Calculated properties

hybrid DFT (HSE06) gives tetragonal HfSnGeO₆ [P4₂nm, #102] a calculated Eg (direct) of 4.24 eV. hybrid DFT (HSE06) gives tetragonal Cu₂BeGeSe₄ [I4̄, #82] a calculated Eg (direct) of 1.44 eV and a calculated Eg^SOC of 1.30 eV. hybrid DFT (HSE06) gives orthorhombic Hg₃Cd₅As₄Br₄ [Pmm2, #25] a calculated Eg (direct) of 1.91 eV. hybrid DFT (HSE06) predicts that orthorhombic Zn₂BeO₃ [Cmc2₁, #36] has a calculated Eg (direct) of 3.95 eV. HSE06+D3 predicts that Ag2ZnSiTe4 [I-4] has a calculated Eg (direct) of 1.73 eV, a crystallographic density Dx of 5.98 g/cc and an energy above the lowest-energy combination of other phases of 5 meV per atom. hybrid DFT (HSE06) predicts that NZP-type CaZr₄(PO₄)₆ has a calculated Eg (direct) of 6.22 eV. hybrid DFT (HSE06) gives orthorhombic Ba₂ZnSe₃ [Pnma, #62] a calculated Eg (direct) of 2.61 eV. hybrid DFT (HSE06) predicts that orthorhombic BiIrSe₃ [Pnma, #62] has a calculated Eg (direct) of 1.60 eV.